First-principles data

## 4H-silicon carbide, As replacing C (AsC), 4H polytype, hexagonal (h) C site, charge +1, no free-carrier scattering, 1e20 defects/cm³, 300 K, relaxation-time approximation
r²SCAN + T-matrix and Boltzmann transport results
remark: this method missed its lab check on dopants that give free carriers; the defect's scattering is probably a little low
phonon frequency at 50% cumulative lattice thermal conductivity: 2.6 THz
phonon mean free path at 50% cumulative thermal conductivity: 1600 nm